First-principles data

single F atom inserted into amorphous TaC, in one cell, at the highest saddle of the easiest endless path, with nearby atoms Ta 1.97, Ta 2.12, C 2.15 Å away; DFT (r2SCAN) (remark: a learned potential made the glass; no mode is imaginary here, as the unstable one also moves the host); vibrational frequency of F in the fixed host (lowest of three modes) 156 cm⁻¹; vibrational frequency of F in the fixed host (middle of three modes) 397 cm⁻¹; vibrational frequency of F in the fixed host (highest of three modes) 615 cm⁻¹
H interstitial close to the Si(001)/Si2N2O interface, site in a-Si2N2O at 4.5 Å from interface no. 2, coordinated by 1 N in the +1 state and by 1 N in the -1 state; DFT (r2SCAN) (remark: one site in one model; shallow levels aren't counted; its depth differs with its charge); stable charge across the gap of Si 1 e
amorphous In-Zn oxide (In:Zn = 2:1), In atom (bonded to 6 O; 3.63 Å from the defect) at an O vacancy holding one H (charge +1; as H on metal; the missing O was bonded to 2 In and 1 Zn; nearest metals Zn at 1.8 Å, In at 2.1 Å, In at 2.6 Å, In at 3.7 Å and Zn at 3.8 Å); HSE06 on r²SCAN geometries (remark: such values missed their lab check, which had only other elements; a learned potential made the glass; includes a lasting rearrangement of the glass); quadrupole coupling C_Q of ¹¹⁵In -231 MHz
initially bare Al(111), then modified (added Cl: 1.2 per nm²), recoil ejection of AlCl from the surface, kick along the outward normal to the group fragment of 1 Al and 1 Cl as a whole, which has 6 Al-Al bonds to the surface and whose Al lies 2.18 Å below the highest atom, 0.83 nm² cell at 0 K; r²SCAN+rVV10 on r²SCAN geometries (remark: the same calculation in r2SCAN missed its lab check on differences between elements' cohesive energies); frozen-atom removal energy (to take neutral fragment of 1 Al and 1 Cl far away with every atom frozen) 2.66 eV
α-cristobalite SiO2 cut along the (101) plane and hydroxylated to 4.9 Q³ Si–OH groups per nm², etch step (*NH)(*O)2SiF + HCl(g) → (*NH)(*O)SiClF + *OH (HCl breaking the Si-O back bond; NH in place of one of the site's O neighbours), supercell cross-section 1.63 nm²; transition-state theory on RPBE//r²SCAN+rVV10 (remark: r2SCAN+rVV10 missed its lab check on barriers); log10 of the rate of crossing the barrier in s⁻¹ (from the gas at 1 Torr, per free site, 25 °C) -25.3; log10 of the rate of crossing the barrier in s⁻¹ (from the gas at 1 Torr, per free site, 250 °C) -13.5; log10 of the rate of crossing the barrier in s⁻¹ (from the gas at 1 Torr, per free site, 600 °C) -7.0
Ru (P6_3/mmc, hexagonal), ordered alloy with zinc at a site fraction x = 1/16 on the ruthenium sublattice, charge-neutral Ru15Zn cell with P-6m2 symmetry, under [0001] uniaxial tensile stress, remaining stresses zero; RPBE; true tensile stress (at 1% tensile strain) 4.25 GPa; true tensile stress (at 2.5% tensile strain) 10.2 GPa; true tensile stress (at 5% tensile strain) 18.6 GPa; true tensile stress (at 7.5% tensile strain) 24.5 GPa; true tensile stress (at 10% tensile strain) 27.2 GPa; true tensile stress (at 12.5% tensile strain) 28.0 GPa
the reaction Ni(dmap)2* → Ni(CH3N(CH3)CH2C(CH3)O)(dmap)* + H* on Ni/Si-terminated NiSi(010) (axes b < a < c), dmap: 1-dimethylamino-2-propoxide; harmonic transition-state theory on r²SCAN+rVV10//rev-vdW-DF2 (remark: the same calculation in rev-vdW-DF2 missed its lab check on barriers; a much lower path may exist); log10 of the forward rate constant in s⁻¹ (200 °C) -0.9; log10 of the forward rate constant in s⁻¹ (300 °C) 1.6; log10 of the forward rate constant in s⁻¹ (400 °C) 3.4; log10 of the backward rate constant in s⁻¹ (300 °C, per site at unit coverages) -1.9; log10 of the reaction probability per collision from the gas (300 °C) 0.0
N-terminated ε-TaN(10-11) with one Ta atom 3.7 Å below the surface replaced by Pd; rev-vdW-DF2 (remark: this method missed its lab check on pure metals; metastable, as a structure with a displaced host atom lies over 1 eV lower); substitution energy (Pd taken from solid Pd, Ta returned to solid Ta) 5.24 eV
hydroxylated (001) surface of monoclinic ZrO2 with 7.5 bridging OH groups per nm², N atom (in C6H18N3Zr; bonded to 2 C and Zr, and to Zr of the surface) of the adsorbed product of the step O-H* + Zr(NMe2)4 → O-Zr(NMe2)3* + HNMe2, surface coverage 0.93 nm⁻²; HSE06 ΔSCF on r²SCAN+rVV10 geometries (remark: not checked against measurements; the product may have lower forms); core-level N 1s binding-energy shift (relative to N bonded to 2 C and Zr in gaseous Zr(NMe2)4) 0.03 eV
GaAs (F-43m, cubic), Ni substituting for Ga at the As core of the full 60° dislocation, Burgers vector 1/2⟨110⟩, line along ⟨110⟩, glide plane (111), core structure: glide set, with a 5/7 ring and a single period, one defect per 16.0 Å of line; DFT (r2SCAN) (remark: this method missed its lab check in Si; includes the potential of a charged line, which depends on the cell; an electronic state is unsure); binding energy to the dislocation (positive if they attract, Fermi level 0.16 eV above the valence band) 1.07 eV; binding energy to the dislocation (positive if they attract, Fermi level 0.72 eV above the valence band) 0.46 eV
a-GaZnO (Ga:Zn = 1:5), O atom (bonded to 1 Ga and 2 Zn; 3.54 Å from the defect) at an O vacancy (charge 0; the missing O was bonded to 4 Zn; nearest metals Zn at 1.6 Å, Zn at 1.7 Å, Zn at 1.9 Å, Zn at 2.4 Å and Zn at 3.1 Å); LAK on r²SCAN geometries (remark: such values missed their lab check; a learned potential made the glass); quadrupole coupling C_Q of ¹⁷O 4.10 MHz
Pd2Si (P-62m), interstitial Cu; DFT (r2SCAN) (remark: not checked against measurements); solution energy (against bulk Cu) 0.30 eV
single O atom inserted into amorphous Cu50Ta50, single cell, most stable site, neighbours Ta 2.08, 2.16, 2.20, 2.20, 2.21 Å; DFT (r2SCAN) (remark: a most stable site has a host atom moved to another place, and a lower one may have been missed; a learned potential made the glass); Bader charge of O -1.37 e; rough partial volume of O 4.9 Å³; largest displacement of a host atom (one of Cu) 4.63 Å
amorphous InGaZnO4 with 6.9 OH per nm², band of the O-H stretch of hydrogen-bonded OH bonded to Al, Ga and In (one mode per cell) at the reacting site after the step O-H* + O-AlMe2* → (O)2AlMe* + CH4 (earlier: AlMe3 monomer binds at O-H and loses Me as CH4), 1.2 nm² cell; r²SCAN+rVV10 (remark: such values missed their lab check in r2SCAN+rVV10; one small patch, and a learned potential made the glass; noisy force constants; the product may have lower forms); harmonic wavenumber 3160 cm-1; harmonic wavenumber with D in place of H 2307 cm-1
InP (F-43m) at 6.25% Hg occupancy of the In site (1.2×10²¹ Hg atoms per cm³), neutral dopant repeated periodically, cell clamped at the dopant-free r2SCAN+rVV10 lattice, SO coupling ignored; HSE06 on r²SCAN geometries (remark: this method missed its lab check); theoretical change in the band gap (undoped host with as many holes in jellium) -0.009 eV; rise of the absorption edge (undoped host with as many holes in jellium) 0.531 eV; optical effective mass (undoped host with as many holes in jellium) 0.523 m_e; unscreened plasma energy (undoped host with as many holes in jellium) 1.80 eV
4H-SiC, Si_C–Ti_Si complex, 4H polytype, charge +1, spin 1/2, on the quasi-cubic site of C and the quasi-cubic site of Si, about C3v symmetry, nucleus: Si with 4 C at 1.89 to 1.90 Å, 3.36 Å from the atom with the most spin; hybrid DFT (HSE06); net spin on the atom (in its Voronoi cell) 0.002 electrons; net s spin on the atom (in its PAW sphere) 0.002 electrons